formula, symmetry, system, theory, remark, result, expt.
Ag2HgSnS2Se2, Fmm2, ε_biax = +2.4% in the (001) plane, DFT-r2SCAN, without LO-TO splitting, highest Γ-point phonon frequency 307 cm^-1, -
sodium tellurate(VI), I4/mmm, -, DFT-PBEsol, doubtful: two programs disagree under PBEsol, formation energy per atom -1.30 eV/atom, Na2TeO4 (phase not stated): formation enthalpy = -313 kcal/mol (298 K)
TaNbCuNi, P4mm, -, OFR2, -, electronic DOS in a window of about ±0.2 eV centered on the Fermi energy 0.613 states/eV per atom; average vF 3.112 10⁵ m/s, -
Ca5MgSe6, Cm, -, DFT-r2SCAN, -, formation energy per atom -1.91 eV/atom, -